At the r²SCAN level, a Ge dangling bond (backed by two Si and one Ge) near the interface of SiO2 on relaxed Si0.5Ge0.5(001) (0.5 Å into the Si0.5Ge0.5 from interface 2, total charge 0, reaction: Ge-H + NH3 → Ge-NH2 + H2) (remark: one path at one site in one model; an end point may not be fully relaxed; not checked against measurements) shows an energy at the top of the reaction barrier, taking the isolated uncharged passivated site plus NH₃ in vacuum as zero of 1.44 eV and an EFS relative to isolated neutral passivated site + NH₃(g) of 1.19 eV.